First-principles data

A (10-10) slab of Mg4Rh2Ag3 [P-3m1, #164] (15.4 Å film) was studied in DFT (r2SCAN), where its mean distance to the nearest neighbour equals 2.670 Å, its distance between the film's outermost nuclei equals 14.26 Å and its shortest distance between two atoms equals 2.515 Å.

A (010) slab of FeCo2B [Pnma, #62] (9.8 Å film) was studied in DFT-PBEsol, where its mean distance to the nearest neighbour equals 2.010 Å, its distance between the film's outermost nuclei equals 8.798 Å and its shortest distance between two atoms equals 1.958 Å.